L21 Co2FeGe | r²SCAN | elastic shear modulus: 102 GPa | modulus of elasticity in tension: 265 GPa
In3VO7 in R3m, no. 160 | HSE | calculated minimum direct band gap: 4.35 eV | calculated band gap with SOC: 4.26 eV